With r²SCAN+rVV10, we obtain for Cu₂ZrSe₃ in P2₁/m a 3d-projected electron count per Cu site in the occupied bands of 9.7, a Cu 3d-band center vs. VBM (occupied states) of -3.00 eV, a 4d-projected electron count per Zr site in the occupied bands of 2.9, a 4p-projected electron count per Se site in the occupied bands of 4.6 and a Se 4p-band center vs. VBM (occupied states) of -3.54 eV. Calculations on InNb₆S₈ in P-3 with r2SCAN yield a 5s-projected electron count per In site in the occupied bands of 1.7, an In 5s-band center vs. EF (occupied states) of -4.11 eV, a 5p-projected electron count per In site in the occupied bands of 1.1, a 4d-projected electron count per Nb site in the occupied bands of 4.2, a Nb 4d-band center vs. EF (occupied states) of -3.06 eV and a 3p-projected electron count per S site in the occupied bands of 4.5. With r2SCAN, we obtain for HfTi₃Se in Pnma a 5d-projected electron count per Hf site in the occupied bands of 3.1, a Hf 5d-band center vs. EF (occupied states) of -1.54 eV, a 3d-projected electron count per Ti site in the occupied bands of 3.0, a Ti 3d-band center vs. EF (occupied states) of -1.28 eV, a 4p-projected electron count per Se site in the occupied bands of 4.5 and a Se 4p-band center vs. EF (occupied states) of -5.96 eV. With r2SCAN, we obtain for LaCu in Cmcm a 5d-projected electron count per La site in the occupied bands of 2.4, a La 5d-band center vs. EF (occupied states) of -1.69 eV, a 4f-projected electron count per La site in the occupied bands of 0.1, a La 4f-band center vs. EF (occupied states) of -1.54 eV, a 3d-projected electron count per Cu site in the occupied bands of 9.7 and a Cu 3d-band center vs. EF (occupied states) of -3.26 eV. With r2SCAN, we obtain for La₅Ir₃Ga₂ in I2₁3 a 5d-projected electron count per La site in the occupied bands of 2.2, a La 5d-band center vs. EF (occupied states) of -2.36 eV, a 4f-projected electron count per La site in the occupied bands of 0.2, a La 4f-band center vs. EF (occupied states) of -1.97 eV, a 5d-projected electron count per Ir site in the occupied bands of 7.9 and an Ir 5d-band center vs. EF (occupied states) of -2.81 eV. Calculations on TlBa₂CuO₅ in P4/mmm with r2SCAN yield a 6s-projected electron count per Tl site in the occupied bands of 1.0, a Tl 6s-band center vs. EF (occupied states) of -5.00 eV, a 6p-projected electron count per Tl site in the occupied bands of 0.8, a Tl 6p-band center vs. EF (occupied states) of -2.28 eV, a 5p-projected electron count per Ba site in the occupied bands of 5.9 and a Ba 5p-band center vs. EF (occupied states) of -10.27 eV. Calculations on Sc₄Ir₂ZnGa in R-3m with r2SCAN yield a 3d-projected electron count per Sc site in the occupied bands of 1.9, a Sc 3d-band center vs. EF (occupied states) of -2.39 eV, a 5d-projected electron count per Ir site in the occupied bands of 8.1, an Ir 5d-band center vs. EF (occupied states) of -2.94 eV, a 3d-projected electron count per Zn site in the occupied bands of 9.9 and a Zn 3d-band center vs. EF (occupied states) of -7.57 eV. With r2SCAN, we obtain for Fe2AlB2 in P4/mbm a 3d-projected electron count per Fe site in the occupied bands of 6.9, a Fe 3d-band center vs. EF (occupied states) of -2.73 eV, a 3p-projected electron count per Al site in the occupied bands of 2.1, an Al 3p-band center vs. EF (occupied states) of -5.84 eV, a 2p-projected electron count per B site in the occupied bands of 2.7 and a B 2p-band center vs. EF (occupied states) of -5.37 eV. Calculations on phase II PCl₅ with r²SCAN+rVV10 yield a 3p-projected electron count per P site in the occupied bands of 2.1, a 3p-projected electron count per Cl site in the occupied bands of 5.2 and a Cl 3p-band center vs. VBM (occupied states) of -2.78 eV. With r2SCAN, we obtain for ScNbGaC in P-6m2 a 3d-projected electron count per Sc site in the occupied bands of 1.8, a Sc 3d-band center vs. EF (occupied states) of -2.07 eV, a 4d-projected electron count per Nb site in the occupied bands of 4.0, a Nb 4d-band center vs. EF (occupied states) of -2.74 eV, a 4s-projected electron count per Ga site in the occupied bands of 1.2 and a Ga 4s-band center vs. EF (occupied states) of -5.69 eV. Calculations on Tl₃AsO₄ in P6₃ with r2SCAN yield a 6s-projected electron count per Tl site in the occupied bands of 1.7, a Tl 6s-band center vs. VBM (occupied states) of -3.10 eV, a 6p-projected electron count per Tl site in the occupied bands of 0.7, a Tl 6p-band center vs. VBM (occupied states) of -2.42 eV, a 4s-projected electron count per As site in the occupied bands of 0.6 and an As 4s-band center vs. VBM (occupied states) of -8.37 eV. With r2SCAN, we obtain for CrRh₂Zn in Fm-3m a 3d-projected electron count per Cr site in the occupied bands of 4.8, a Cr 3d-band center vs. EF (occupied states) of -2.33 eV, a 4d-projected electron count per Rh site in the occupied bands of 8.5, a Rh 4d-band center vs. EF (occupied states) of -2.87 eV, a 3d-projected electron count per Zn site in the occupied bands of 10 and a Zn 3d-band center vs. EF (occupied states) of -7.13 eV.